## gas-phase formation of Rh(CH2CHCH2)2(C2H5) and Zn(CH2CHCH2)(C2H5) from Rh(CH2CHCH2)3 and Zn(C2H5)2 via ligand exchange
ωB97M-V//ωB97X-D3(BJ) results
remark: not checked against measurements
reaction enthalpy ΔHr (298 K): 57.3 kJ mol⁻¹
reaction Gibbs energy ΔrG at 100 °C and 1 bar: 50.5 kJ mol⁻¹
reaction Gibbs energy ΔrG at 200 °C and 1 bar: 49.2 kJ mol⁻¹
reaction Gibbs energy ΔrG at 300 °C and 1 bar: 47.8 kJ mol⁻¹
reaction Gibbs energy ΔrG at 400 °C and 1 bar: 46.6 kJ mol⁻¹

## reaction of ZrF3I with HI to form ZrF2I2 and HF in the gas phase
PBE0-D3(BJ)//ωB97X-D3(BJ) results
remark: the same calculation in ωB97M-V missed its lab check on transition metals' reaction enthalpies
reaction enthalpy ΔHr (298 K): 30.6 kJ mol⁻¹